Calculated properties

Li2Ag3 in R-3m, No. 166 by r²SCAN → phonon-limited resistivity at 300 K along the best direction in r2SCAN 4.19 μΩ cm, ratio of the highest to the lowest resistivity by direction in r2SCAN 2.53, phonon-limited resistivity at 77 K by Ziman's formula in r2SCAN 0.87 μΩ cm, rise of the phonon-limited resistivity with temperature at 300 K in r2SCAN 0.368 % per K, Drude lifetime of the electrons at 300 K in r2SCAN 15.4 fs, plasma energy in r2SCAN 7.78 eV
LiNiZnSi in F-43m, No. 216 by r²SCAN → phonon-limited resistivity at 300 K along the best direction in r2SCAN 8.05 μΩ cm, ratio of the highest to the lowest resistivity by direction in r2SCAN 1, phonon-limited resistivity at 77 K by Ziman's formula in r2SCAN 1.13 μΩ cm, rise of the phonon-limited resistivity with temperature at 300 K in r2SCAN 0.38 % per K, Drude lifetime of the electrons at 300 K in r2SCAN 12.5 fs, plasma energy in r2SCAN 6.96 eV